First-principles data

crystal & functional & shortest distance across [Å] & interface dipole [eV] \\
\hline
cubic Pd (100)/tetragonal TlInSe2 (100) & r2SCAN+rVV10 & 2.40 & 0.379 \\